Computed values

When Ba2TaO3N [Cmme] is calculated with DFT-r2SCAN, the heat of formation is -2.75 eV/atom.
We ran DFT-r2SCAN on Sc3Ni4Si4 [Immm] and found that its heat of formation is -0.86 eV/atom.
When Cs4CrS5 [Cc] is calculated with DFT-PBE, the heat of formation is -0.97 eV/atom.
When sodium metaborate (NaBO2) [P21/c] is calculated with DFT-HSE06, the heat of formation is -2.31 eV/atom. When NaBO2 (R-3c) is measured, the formation enthalpy is -977 kJ/mol (298 K).
When K2V2HCl5 [Amm2] is calculated with r2SCAN+rVV10, the heat of formation is -1.72 eV/atom.
We ran DFT-r2SCAN on Gd6IrAu2 [P-62m] and found that its heat of formation is -0.62 eV/atom.
When ordered Sr0.5Ca1.5Sn [I-42d] is calculated with DFT-r2SCAN, the heat of formation is -0.74 eV/atom.
We ran DFT-r2SCAN on Lu12Ni2In3 [I4/mmm] and found that its heat of formation is -0.34 eV/atom.
We ran DFT-r2SCAN on GdCu2 [Imma] and found that its heat of formation is -0.20 eV/atom.
We ran DFT-r2SCAN on ordered Mg0.5Zn0.5Se0.5S0.5 [P3m1] and found that its heat of formation is -1.24 eV/atom.
We ran DFT-PBE on LaMgAg2 [Fm-3m] and found that its heat of formation is -0.28 eV/atom.
When Ba2(SeO3)(SeO4) [P-1] is calculated with DFT-r2SCAN, the heat of formation is -1.94 eV/atom.
We ran DFT-PBE on manganese tetrathiomolybdate (MnMoS4) [I-4] and found that its heat of formation is -0.40 eV/atom.
We ran HSEsol on CsBaBr3 [R3c] and found that its heat of formation is -2.22 eV/atom.
We ran r2SCAN+D4 on Hg9O8F2 [P-1] and found that its heat of formation is -0.60 eV/atom.
We ran DFT-r2SCAN on Cs5Ni4O9 [Immm] and found that its heat of formation is -1.25 eV/atom.
We ran DFT-r2SCAN on Li2BaGeS4 [I-42m] and found that its heat of formation is -1.46 eV/atom.
We ran r2SCAN+U on MnAlCl5 [C2/c] and found that its heat of formation is -1.69 eV/atom.
When LuTiO3 perovskite is calculated with r2SCAN+rVV10, the heat of formation is -3.56 eV/atom.
When SrPtF6 [R-3m] is calculated with DFT-r2SCAN, the heat of formation is -2.62 eV/atom.
We ran DFT-r2SCAN on La9Ni2Sb3As6 [P-3m1] and found that its heat of formation is -1.54 eV/atom.
When Mg2Be3F10 [Pmm2] is calculated with DFT-PBE, the heat of formation is -3.30 eV/atom.
When Y2Zn2InH2 [P4bm] is calculated with DFT-r2SCAN, the heat of formation is -0.53 eV/atom.
We ran DFT-r2SCAN on mottramite (lead copper vanadate hydroxide) and found that its heat of formation is -1.71 eV/atom.